First-principles data

Formula & Symmetry & Theory & Result & experiment \\
\hline
radium bromide (RaBr₂) & Fm3̄m & DFT-r2SCAN & electron DOS mass 0.33 m_0; hole DOS mass 4.70 m_0; minimum interband spacing to the next-higher band over near-edge electron states 1.15 eV; electron effective mass in the lightest direction 0.33 m_0; m*e along the heaviest axis 0.33 m_0; splitting between the spin-up and spin-down conduction band minima 0.00 eV & - \\
Ag₂BaGeS₄ & I4̄2m & DFT-r2SCAN & electron DOS mass 0.24 m_0; hole DOS mass 0.59 m_0; minimum interband spacing to the next-higher band over near-edge electron states 1.94 eV; electron effective mass in the lightest direction 0.21 m_0; m*e along the heaviest axis 0.34 m_0; splitting between the spin-up and spin-down conduction band minima 0.00 eV & - \\
AlZn₂PN₄ & Pmn2₁ & a calculation of effective masses (r²SCAN on HSE06's structure, without spin-orbit coupling) & electron DOS mass 0.34 m_0; hole DOS mass 2.10 m_0; direction-averaged hole mass 1.31 m_0; minimum interband spacing to the next-higher band over near-edge electron states 1.83 eV; electron effective mass in the lightest direction 0.35 m_0; m*e along the heaviest axis 0.35 m_0 & - \\
cubic pyrochlore bismuth pyrotitanate & - & a calculation of effective masses (r²SCAN on HSE06's structure, without spin-orbit coupling) & electron DOS mass 5.15 m_0; hole DOS mass 19.72 m_0; direction-averaged hole mass 3.93 m_0; minimum interband spacing to the next-higher band over near-edge electron states 0.00 eV; electron effective mass in the lightest direction 1.86 m_0; m*e along the heaviest axis 1.86 m_0 & - \\
Lu₂SrH₄O₂ & I4/mmm & DFT-r2SCAN & electron DOS mass 2.06 m_0; hole DOS mass 0.42 m_0; minimum interband spacing to the next-higher band over near-edge electron states 1.55 eV; electron effective mass in the lightest direction 0.58 m_0; splitting between the spin-up and spin-down conduction band minima 0.00 eV; energy separation to the next conduction band at the CBM 1.55 eV & - \\
HgTa3O7F3 & Amm2 & a calculation of effective masses (r²SCAN on HSE06's structure, without spin-orbit coupling) & electron DOS mass 0.68 m_0; hole DOS mass 3.63 m_0; direction-averaged hole mass 1.86 m_0; minimum interband spacing to the next-higher band over near-edge electron states 1.63 eV; electron effective mass in the lightest direction 0.50 m_0; m*e along the heaviest axis 1.03 m_0 & - \\
KSbO(OH)4 & P4/m & DFT-r2SCAN & electron DOS mass 0.42 m_0; hole DOS mass 13.34 m_0; minimum interband spacing to the next-higher band over near-edge electron states 2.39 eV; electron effective mass in the lightest direction 0.42 m_0; m*e along the heaviest axis 0.44 m_0; splitting between the spin-up and spin-down conduction band minima 0.00 eV & - \\
AlMnSi & P4/mmm & r²SCAN+rVV10, without spin-orbit coupling, at 300 K & electron DOS mass 3.60 m_0; hole DOS mass 3.06 m_0 & - \\
ZnBa₂S₃ & Pnma & DFT-r2SCAN & electron DOS mass 0.69 m_0; hole DOS mass 1.87 m_0; minimum interband spacing to the next-higher band over near-edge electron states 0.19 eV; electron effective mass in the lightest direction 0.31 m_0; m*e along the heaviest axis 1.13 m_0; splitting between the spin-up and spin-down conduction band minima 0.00 eV & - \\
TiPbRa₂O₆ & Amm2 & DFT-r2SCAN & electron DOS mass 0.52 m_0; hole DOS mass 5.89 m_0; minimum interband spacing to the next-higher band over near-edge electron states 2.90 eV; electron effective mass in the lightest direction 0.51 m_0; m*e along the heaviest axis 0.53 m_0; splitting between the spin-up and spin-down conduction band minima 0.00 eV & - \\
TiMg₄N₄ & P1̄ & DFT-r2SCAN & electron DOS mass 0.52 m_0; hole DOS mass 4.94 m_0; minimum interband spacing to the next-higher band over near-edge electron states 0.71 eV; electron effective mass in the lightest direction 0.36 m_0; m*e along the heaviest axis 0.94 m_0; splitting between the spin-up and spin-down conduction band minima 0.00 eV & - \\
SnZr₃O₈ & P4̄m2 & a calculation of effective masses (r²SCAN on HSE06's structure, without spin-orbit coupling) & electron DOS mass 0.63 m_0; hole DOS mass 3.70 m_0; direction-averaged hole mass 3.69 m_0; minimum interband spacing to the next-higher band over near-edge electron states 0.23 eV; electron effective mass in the lightest direction 0.50 m_0; m*e along the heaviest axis 1.17 m_0 & - \\
Ca3Al2Ge3O12 & Ia-3d & DFT-r2SCAN & electron DOS mass 0.39 m_0; hole DOS mass 10.58 m_0; minimum interband spacing to the next-higher band over near-edge electron states 1.79 eV; electron effective mass in the lightest direction 0.39 m_0; m*e along the heaviest axis 0.39 m_0; splitting between the spin-up and spin-down conduction band minima 0.00 eV & - \\
galena (lead sulphide) & - & r²SCAN+rVV10 & electron DOS mass 0.45 m_0; hole DOS mass 0.39 m_0; minimum interband spacing to the next-higher band over near-edge electron states 1.50 eV; electron effective mass in the lightest direction 0.19 m_0; m*e along the heaviest axis 0.19 m_0; splitting between the spin-up and spin-down conduction band minima 0.00 eV & electron mass 0.16 m_e (halite) \\
LiGaO2 & Pmc21 & a calculation of effective masses (r²SCAN on HSE06's structure, without spin-orbit coupling) & electron DOS mass 0.38 m_0; hole DOS mass 4.49 m_0; direction-averaged hole mass 2.79 m_0; minimum interband spacing to the next-higher band over near-edge electron states 2.99 eV; electron effective mass in the lightest direction 0.34 m_0; m*e along the heaviest axis 0.44 m_0 & - \\